Computed values

When PbAl<sub>2</sub>SnO<sub>6</sub> (I-42m) is calculated with LAK (remark: doubtful), the orientationally averaged effective hole mass (harmonic average) is 0.842 m_e.
When ScBi<sub>2</sub>AlO<sub>6</sub> (R3) is calculated with DFT-PBEsol, the orientationally averaged effective hole mass (harmonic average) is 1.010 m_e.
When an ultrathin sheet of ordered Cd<sub>0.5</sub>Zn<sub>0.5</sub>Br<sub>2</sub> is calculated with DFT-PBEsol (remark: doubtful), the orientationally averaged effective hole mass (harmonic average) is 0.957 m_e.
We ran PBE+D3(BJ) on o-silicon diphosphide (Pbam) (+4.5% shear deformation between [010] and [001]) and found that its orientationally averaged effective hole mass (harmonic average) is 0.393 m_e, its E<sub>strained</sub> − E<sub>unstrained</sub> is 2.101 meV/atom and its τ is 0.722 GPa.
When ordered Mg<sub>0.375</sub>Cd<sub>0.125</sub>Zn<sub>0.5</sub>Se (Pm) is calculated with mBJ, the orientationally averaged effective hole mass (harmonic average) is 0.590 m_e.
We ran rev-vdW-DF2 on Ge<sub>2</sub>Ga<sub>2</sub>O<sub>5</sub> (P-3m1) (pressurized to 0.5 GPa) and found that its orientationally averaged effective hole mass (harmonic average) is 1.069 m_e.
We ran revPBE on LaAlO3 (P3m1) and found that its orientationally averaged effective hole mass (harmonic average) is 1.193 m_e.
We ran GLLB-SC on ordered Ge<sub>1.5</sub>Si<sub>1.5</sub>N<sub>4</sub> (R3) (remark: doubtful) and found that its orientationally averaged effective hole mass (harmonic average) is 1.616 m_e.
When Sc<sub>3</sub>GaO<sub>6</sub> (R3) (pressurized to 12 GPa) is calculated with DFT (LDA) (remark: doubtful), the orientationally averaged effective hole mass (harmonic average) is 1.353 m_e.
We ran DFT-PBEsol on an ultrathin sheet of ordered MoSe<sub>0.5</sub>S<sub>1.5</sub> (uniaxial ε = -1.2% along the shortest lattice translation) and found that its orientationally averaged effective hole mass (harmonic average) is 0.617 m_e, its E<sub>strained</sub> − E<sub>unstrained</sub> is 1.875 meV/atom and its uniaxial stress as force per unit width (positive for tension) is -1.631 N/m.
When a sheet of In2ClBr (+1% biaxial strain in its plane) is calculated with DFT-PBEsol, the orientationally averaged effective hole mass (harmonic average) is 0.493 m_e, the E<sub>strained</sub> − E<sub>unstrained</sub> is 0.376 meV/atom and the mean in-plane stress (σ<sub>xx</sub> + σ<sub>yy</sub>)/2 (negative in compression) is 0.211 N/m.
When ordered PbZr<sub>0.5</sub>Ti<sub>0.5</sub>O<sub>3</sub> (Imm2) is calculated with DFT (LDA) (remark: doubtful: the cell's symmetry or starting geometry may have kept it from a lower structure), the orientationally averaged effective hole mass (harmonic average) is 0.512 m_e.
When ordered SrZr<sub>0.5</sub>Ti<sub>0.5</sub>O<sub>3</sub> (I4/m) is calculated with DFT-PBE (remark: doubtful), the orientationally averaged effective hole mass (harmonic average) is 2.093 m_e.
We ran DFT-r2SCAN on K<sub>3</sub>MoI<sub>6</sub> (Fm-3m) (fixed K<sub>3</sub>MoBr<sub>6</sub> cell) and found that its orientationally averaged effective hole mass (harmonic average) is 1.617 m_e and its maximum atom-resolved spin moment is 2.153 μB.
We ran DFT-r2SCAN on arsenic triiodide (AsI<sub>3</sub>) (R-3) (pressurized to 1 GPa) and found that its orientationally averaged effective hole mass (harmonic average) is 0.902 m_e.
When Ca<sub>2</sub>PbSnO<sub>6</sub> (Pmm2) is calculated with WC (remark: doubtful: the gap is so narrow that the bands may be inverted), the orientationally averaged effective hole mass (harmonic average) is 1.703 m_e.
We ran DFT (LDA) on ordered YGaAl<sub>0.5</sub>In<sub>0.5</sub>N<sub>3</sub> (P1) (uniaxially strained by +1.5% along [001]) and found that its orientationally averaged effective hole mass (harmonic average) is 1.574 m_e, its E<sub>strained</sub> − E<sub>unstrained</sub> is 1.234 meV/atom and its σ (uniaxial, tension positive) is 2.059 GPa.
We ran BLYP on ordered Sn<sub>0.75</sub>Si<sub>0.25</sub>O<sub>2</sub> (Cmmm) (+1% equibiaxial strain in (100)) and found that its orientationally averaged effective hole mass (harmonic average) is 1.663 m_e.
We ran AM05+U on SrPbTi<sub>2</sub>O<sub>6</sub> (Pmm2) (remark: doubtful) and found that its orientationally averaged effective hole mass (harmonic average) is 1.486 m_e.
When Ca2ZnMoO6 (I4/m) (on the lattice of Sr2ZnMoO6) is calculated with DFT-PBEsol (remark: doubtful), the orientationally averaged effective hole mass (harmonic average) is 7.172 m_e.
We ran LAK on Pb<sub>2</sub>ZnO<sub>3</sub> (C2/m) (fixed Sn<sub>2</sub>ZnO<sub>3</sub> cell) (remark: doubtful) and found that its orientationally averaged effective hole mass (harmonic average) is 1.353 m_e.
When InCrBr<sub>3</sub> (P2<sub>1</sub>/c) (-1% equibiaxial strain in (001)) is calculated with rev-vdW-DF2 (remark: doubtful: the gap is so narrow that the bands may be inverted), the orientationally averaged effective hole mass (harmonic average) is 1.515 m_e.
We ran SCAN on Al<sub>3</sub>NPAs (Imm2) (remark: doubtful) and found that its orientationally averaged effective hole mass (harmonic average) is 0.365 m_e.
We ran DFT-PBEsol on Cs2SnBrClI4 (I4mm) (+3% biaxial strain in the (001) plane) (remark: doubtful) and found that its orientationally averaged effective hole mass (harmonic average) is 0.806 m_e.